{"compound": "N3 Nb4", "space_group": "I4/mmm, No. 139", "system": "Si dissolved, rich limits from the elemental reference phases or the onset of spontaneous vacancy formation, neglecting secondary compound phases", "method": "RPBE on r2SCAN geometries", "remark": "not checked against measurements", "equilibrium Ea for interstitial diffusion from the ground-state site, Nb-rich [eV]": 3.53, "equilibrium Ea for interstitial diffusion from the ground-state site, N-rich [eV]": 4.81}
{"compound": "S at the Σ13 (31-40)[0001] symmetric tilt grain boundary in hcp Ru", "system": "one solute atom per 0.83 nm²", "method": "r²SCAN", "remark": "only its sign was checked against measurements; the host has moments that may be an artifact", "Rice-Wang change in cleavage work per impurity atom (negative when embrittling), impurity at its minimum-energy site on either cleaved surface [eV]": -2.87, "areal change in separation energy caused by the solute, for the most favorable site on either fracture surface [J m⁻²]": -0.55}
{"compound": "Si diffusion along the Σ11 (113)[1-10] symmetric tilt grain boundary in fcc Al", "method": "RPBE", "remark": "the same calculation in r2SCAN missed its lab check", "substitutional Si energy relative to the most stable Si site there [eV]": 0.00, "energy of the Si_Al–v_Al pair above the most favourable Si configuration there [eV]": 0.53, "energy of interstitial or interstitialcy Si above the most favourable Si configuration there [eV]": 0.90}
{"compound": "gas-phase dissociative electron attachment e⁻ + Se(NEt2)(OH) → Se(OH) + NEt2⁻", "method": "r2SCAN-D4//ωB97X-D3(BJ)", "remark": "not checked against measurements", "0 K thermochemical limit for the reaction [eV]": 1.44}
{"compound": "a-InGaZnO₄ terminated by OH at an areal density of 6.9 nm⁻²", "system": "band of the O-H stretch of OH bonded to Ga (one mode per cell) at the reacting site before the step O-AlCl2* + H2O → O-AlCl(OH)* + HCl (earlier: AlCl3 monomer binds at O-H and loses Cl as HCl), cell area 1.2 nm²", "method": "rev-vdW-DF2", "remark": "such values missed their lab check in r2SCAN+rVV10; one small patch, and a learned potential made the glass", "vibrational frequency in the harmonic approximation [cm⁻¹]": 3674}
{"compound": "elementary step HCl* → Cl* + H* on the Al-terminated Al₃Ti(110) surface bearing 11.4 pre-adsorbed Cl per nm²", "system": "surface cell area 1.4 nm²", "method": "optB88-vdW//rev-vdW-DF2", "remark": "not checked against measurements; the surface itself rearranges; the layer rearranges into a lower form than its reference; an adsorbed state may be short-lived; the layer has a lower arrangement that the search missed; may include a further rebuilding of the surface", "energy change of the surface reaction, each species adsorbed on its own [eV]": -0.77}
{"compound": "Rh1 Si1", "space_group": "Pnma, No. 62", "system": "vacancy-mediated Ca diffusion, substitutional on the Si site, paired with a Si vacancy, b < a < c setting", "method": "PBEsol on r2SCAN geometries", "remark": "the same calculation in r2SCAN missed its lab check; an upper bound", "activation energy of diffusion at a fixed vacancy concentration [eV]": 0.75}
{"compound": "homogeneous gas-phase protolytic reaction between Sn(CH₃)₃I and HI producing Sn(CH₃)₂I₂ and CH₄", "method": "transition-state theory with Eckart tunneling on ωB97M-V//ωB97X-D3(BJ)", "remark": "this method missed its lab check on rates", "log₁₀ reaction probability per collision (100 °C, high-pressure limit)": -16.3, "log₁₀ reaction probability per collision (200 °C, high-pressure limit)": -13.8, "log₁₀ reaction probability per collision (300 °C, high-pressure limit)": -12.2, "log₁₀ reaction probability per collision (400 °C, high-pressure limit)": -11.0}
{"compound": "amorphous In-Ga-Zn oxide (In:Ga:Zn = 2:1:2)", "system": "O atom (neighbours Ga at 1.88 Å (which has 4 O), Zn at 1.92 Å (3 O), In at 2.06 Å (4 O); 2.83 Å from the defect) at an O vacancy (charge +2; the missing O was bonded to 2 In and 1 Zn; nearest metals In at 2.2 Å, In at 2.3 Å, Zn at 2.5 Å, Zn at 2.9 Å and Ga at 3.5 Å), 1 eV broadening, energy scale calibrated to ZnO's measured peak", "method": "LAK with a full core hole on r2SCAN geometries", "remark": "not checked against measurements; a learned potential made the glass", "O K-edge XAS peak cross-section (1st of 2 peaks) [Mb]": 1.00, "cross section at the 2nd of 2 maxima in the O K-edge NEXAFS [Mb]": 0.38}
{"compound": "amorphous In-Zn-O with In:Zn = 1:5", "system": "O atom (bonded to 3 In and 1 Zn; 3.39 Å from the defect) at an O vacancy (charge 0; the missing O was bonded to 1 In and 3 Zn; nearest metals In at 2.1 Å, Zn at 2.2 Å, Zn at 2.5 Å, Zn at 2.7 Å and Zn at 3.1 Å)", "method": "HSE06 on r2SCAN geometries", "remark": "such values missed their lab check; a learned potential made the glass; it may ionize in a larger cell; the sign means little, as η is near 1", "¹⁷O quadrupolar coupling constant C_Q [MHz]": -2.63}
{"compound": "reaction Al(acac)(CH3)* → Al(acac)* + CH3* on Al-terminated Ni2Al3(10-11)", "system": "acac: acetylacetonate", "method": "harmonic transition-state theory on rev-vdW-DF2", "remark": "this method missed its lab check on barriers; only an estimate, as no saddle converged", "log10 k_fwd (s⁻¹) at 200 °C": 2.8, "log10 k_fwd (s⁻¹) at 300 °C": 4.5, "log10 k_fwd (s⁻¹) at 400 °C": 5.7, "base-10 logarithm of the per-site reverse rate constant in s⁻¹ at 300 °C and unit coverages": 7.2}
{"compound": "monoclinic HfO2", "space_group": "P21/c", "system": "N on O's site next to Zr on Hf's site, charge 0, spin 1/2, on the O site with 3 Hf at a mean 2.08 Å, about C1 symmetry, nucleus: O with 3 Hf at 2.04 to 2.14 Å, 2.8 Å from the atom with the most spin", "method": "HSE06", "remark": "this charge is never the stable one", "isotropic ¹⁷O hyperfine constant A_iso [MHz]": -8.78, "uniaxial hyperfine constant b of the oxygen-17 nucleus (A∥ = a + 2b) [MHz]": -5.20, "eQV_zz/h at the ¹⁷O nucleus [MHz]": -0.71, "η": 0.56, "Voronoi spin population of the atom [electrons]": 0.030, "s-orbital spin population in the atom's PAW sphere [electrons]": 0.001}
{"compound": "reaction Ni(tmeda)Cl2* → NiCl2* + tmeda* on Ni/Si-terminated NiSi(111) precovered with 3.9 I per nm²", "system": "1.54 nm² cell, tmeda: tetramethylethylenediamine", "method": "harmonic transition-state theory on rev-vdW-DF2", "remark": "this method missed its lab check on clean surfaces' barriers; the path may rise further; only an estimate, as no saddle converged; may be too fast, as any rise to the separated fragments isn't counted", "log10 k_fwd (s⁻¹) at 200 °C": 8.5, "log10 k_fwd (s⁻¹) at 300 °C": 9.1, "log10 k_fwd (s⁻¹) at 400 °C": 9.5}
{"compound": "α-cristobalite SiO2(101) with 4.9 single silanols per nm²", "system": "adsorbed product of the step O-InEt2* + O3 → O-InEt(OOOEt)* (earlier: InEt3 binds at O-H and loses Et as C2H6), coverage 0.61 per nm²", "method": "r2SCAN on r2SCAN+rVV10 geometries", "remark": "the product may have lower forms", "vacuum level with the adsorbate relative to that of the adsorbate-free surface [eV]": -0.24}
{"compound": "the reaction CH3NC(CH2)N* → CH2CN* + CH3N* on Al-terminated NiAl(100)", "method": "harmonic transition-state theory on r2SCAN+rVV10//rev-vdW-DF2", "remark": "the same calculation in rev-vdW-DF2 missed its lab check on barriers", "log10 k_fwd (s⁻¹) at 200 °C": 0.7, "log10 k_fwd (s⁻¹) at 300 °C": 3.0, "log10 k_fwd (s⁻¹) at 400 °C": 4.6, "base-10 logarithm of the per-site reverse rate constant in s⁻¹ at 300 °C and unit coverages": 5.4}
{"compound": "Al1 Mo3", "space_group": "Pm3̄n, No. 223", "system": "Cr-on-Al substitution", "method": "PBEsol on r2SCAN geometries", "μ(Cr) [Bohr magnetons]": 0.26}